Calculated properties

Ga2In2PAsSb2 in Amm2, No. 38 by HSE06 → calculated band gap 0.2 eV
CH8N4O4Te in P-1, No. 2 by vdW-DF2 (remark: doubtful: it includes the strain energy of another functional's geometry) → formation energy -0.4 eV per atom